Computed values

formula, space group, case, theory, remark, result
clean (0001) facet of Ru, -, "reaction CoCp(CO)2 → C7H4CoO2* + H* (by C-H scission; CoCp(CO)2 = dicarbonyl(cyclopentadienyl)cobalt), 1.01 nm² slab cell, gas phase at 10 Pa", transition-state theory on optB88-vdW//r²SCAN+rVV10, r2SCAN+rVV10 missed its lab check on sticking probabilities; a lower path may exist; with estimated vibrations, log10 of the forward rate constant from the adsorbed state (s⁻¹) at 250 °C 6.9
gas-phase dissociative ionization e⁻ + Si(NMe2)3(OH) → Si(NMe2)3⁺ + OH + 2 e⁻, -, -, B2GP-PLYP-D3(BJ)//ωB97X-D3(BJ), not checked against measurements, thermodynamic threshold energy at 0 K 10.48 eV
YPtSi, "Pnma, no. 62", "crystal structure from r2SCAN, cell edges b, a, c in order of increasing length", r²SCAN+SOC, -, ballistic conductance per unit area across the (001) plane 0.325 ×10¹⁵ S/m²; ballistic conductance per unit area across the (100) plane 0.317 ×10¹⁵ S/m²; ballistic conductance per unit area across the (010) plane 0.580 ×10¹⁵ S/m²; ballistic conductance per unit area across the (110) plane 0.517 ×10¹⁵ S/m²; ballistic conductance per unit area across the (101) plane 0.326 ×10¹⁵ S/m²; ballistic conductance per unit area across the (011) plane 0.538 ×10¹⁵ S/m²
"hydroxylated α-cristobalite SiO2(101) (single silanols, 4.9 OH/nm²)", -, "C atom (in C3H7Cl2Si; bonded to 3 H and C) of the adsorbed product of the step O-H* + Si(nPr)Cl3 → O-Si(nPr)Cl2* + HCl, θ = 0.61 nm⁻²", PBEsol ΔSCF on r²SCAN+rVV10 geometries, "its lab check passed, but had no case like this; the product may have lower forms", BE(C 1s) relative to E_vac of the surface prior to adsorption (single-line experimental calibration) 290.14 eV
"wurtzite-structure (B4) CoO(0001) with 5.7 bridging OH per nm², standing in for the native oxide of cobalt", -, "bis(cyclopentadienyl)ruthenium adsorbed, simulation cell cross-section 1.40 nm²", transition-state theory on r²SCAN+rVV10, not checked against measurements, activation energy for molecular desorption from the Arrhenius equation at 250 °C 0.66 eV; log10 of the pre-exponential factor for molecular desorption in s⁻¹ at 250 °C 16.3; log10 of the rate constant for non-dissociative desorption in s⁻¹ at 150 °C 8.4; log10 of the rate constant for non-dissociative desorption in s⁻¹ at 250 °C 9.9; log10 of the rate constant for non-dissociative desorption in s⁻¹ at 350 °C 10.9; log10 of the rate constant for non-dissociative desorption in s⁻¹ at 450 °C 11.6
LaPdP, "P63/mmc, no. 194", r2SCAN lattice parameters and atomic positions, LAK, -, ballistic conductance per unit area across the (0001) plane 0.0511 ×10¹⁵ S/m²; ballistic conductance per unit area across the (10-10) plane 0.107 ×10¹⁵ S/m²; ballistic conductance per unit area across the (11-20) plane 0.106 ×10¹⁵ S/m²; ballistic conductance per unit area across the (10-11) plane 0.0999 ×10¹⁵ S/m²
reaction of adsorbed NH2 with adsorbed O to form adsorbed NH and adsorbed OH on the Al-terminated (110) facet of Al3Ti, -, -, r²SCAN+rVV10//rev-vdW-DF2, not checked against measurements, ΔE_rxn (species adsorbed separately) 0.58 eV
"Gd,Ga-codoped polar orthorhombic (Pca2_1) ZrO2 with Gd on 3.12% and Ga on 3.12% of the cation sites and compensating vacancies on 1.56% of the O sites", -, "σ = 0, single SQS configuration, Zr30GdGaO63", r2SCAN, not checked against measurements; 4f levels left out, calculated Eg (counting any defect levels) 4.02 eV